DFT results

Crystal & Functional & E_c(GaP0.0625As0.9375) - E_c(Al0.5625In0.4375P) [eV] \\
\hline
junction between Al0.5625In0.4375P and GaP0.0625As0.9375, pseudomorphic on GaAs(001) & HSE06 + SOC & -0.117 \\